Calculated properties

Q: What does MACE-MPA-0 (machine-learned potential) give for TaCo5Al4 (P4/mmm)?
A: The GH is 97.50 GPa, the polycrystalline Young's modulus (Hill) is 250.4 GPa, the C11 is 300.8 GPa, the C12 is 130.7 GPa, the C13 is 144.0 GPa and the C33 is 301.0 GPa.

Q: What does PBEsol+DMFT give for ordered HfZr0.75Ti0.25O (Cm)?
A: The maximum PM-phase persistent d-shell moment is 0.079 Bohr magnetons, the largest unscreened (instantaneous) d-shell local moment is 1.489 Bohr magnetons and the m*/m_band is 1.039.

Task: estimate the r²SCAN result for a silver substitutional on indium (AgIn) in CsCl-type RhIn (Pm-3m) (sublattice concentration 1/16).
Answer: lattice parameter along the a axis 3.199 Å, ⟨dNN⟩ (dopant site, 8-fold coordination) 2.822 Å and ΔV/V (per-atom volumes) -0.466 %

Q: What does GGA-PBEsol give for Pd substituting for Si in alpha-cristobalite SiO2 (P41212) (1 in 8)?
A: The total magnetic moment per cell is 2 Bohr magnetons and the largest local magnetic moment (spin contribution) is 0.684 Bohr magnetons.

Q: What does rev-vdW-DF2 give for a neutral vacant gallium site (VGa) (9-fold site) in BaMg6Ga4 (P-6m2) (supercell size: 33 atoms)?
A: The DOS within ~0.4 eV of EF is 0.353 states/eV per atom.

Q: What does GGA-PBEsol give for a rhodium substitutional on iridium (RhIr) in Ir2CuZn5 (I4/mmm) (sublattice concentration 1/8)?
A: The ΔE_sub is -0.6 eV.

Task: estimate the GGA-PBEsol result for the (111) surface of Ni2Si (Fm-3m) (12.1 Å film).
Answer: workfunction 4.6 eV
In the lab, Ni2Si (Pnma) shows a work function of 4.94 eV.

Q: What does r²SCAN give for a (001) film of NiSi (about 11 Å thick, with Pt for the outermost Ni)?
A: The workfunction is 4.7 eV.

Q: What does HSE give for a (100) film of Ta3Mo (about 9 Å thick ({110} on the underlying cubic axes), with Cr for the outermost Mo)?
A: The workfunction is 4.7 eV.

Task: estimate the HISS result for K replacing Rb in NbRbOBr4 (#5) (on 1 of 4 sublattice sites).
Answer: theoretical widest band gap in the vicinity of the Fermi level 3.329 eV and theoretical energy gap between occupied and unoccupied states 3.329 eV

Task: estimate the r²SCAN result for a zinc substitutional on indium (ZnIn) in ordered In0.5Ga0.375Al0.125Se (P-42m) (sublattice concentration 1/8).
Answer: DOS within ~0.4 eV of EF 0.073 states/eV per atom

Task: estimate the HSE result for the (10-10) surface of beta1-potassium hexafluorouranate(IV) (11.3 Å thin film) (remark: doubtful: it includes the strain energy of another functional's geometry).
Answer: surface energy σ 0.3 J/m2

Task: estimate the PET-OMat-S (machine-learned potential) result for Pt3Ni4 (R3m) (remark: without LO-TO splitting).
Answer: maximum zone-center phonon frequency (no LO-TO splitting) 273 1/cm

Task: estimate the r²SCAN result for Nb2S5 (C2/c).
Answer: mean Nb–neighbor distance (6 nearest neighbors) 2.529 Å

Q: What does vdW-DF-cx give for a vanadium substitutional on titanium in wurtzite-derived zinc titanium nitride (sublattice concentration 1/8)?
A: The total magnetic moment per cell is 1 Bohr magnetons and the largest local magnetic moment (spin contribution) is 0.769 Bohr magnetons.

Q: What does r²SCAN give for Hf4C3Ge (P6_3/mmc)?
A: The DOS within ~0.4 eV of EF is 0.199 states/eV per atom.